Formula, Space group, Method, Result
Li₅AlS₄, "P2₁/m, monoclinic", r2SCAN, mean vibrational wavenumber of the Li sublattice 296 cm-1; mean vibrational wavenumber of the Al sublattice 340 cm-1; mean vibrational wavenumber of the S sublattice 225 cm-1
Ag₄TiS₄, "I4̄2m, tetragonal", HSE06, optical permittivity ε_opt 6.33; refraction index 2.52; linear birefringence 0.104; R (below Eg) 0.186; clamped-ion polarisability 29.9 Å³ per formula unit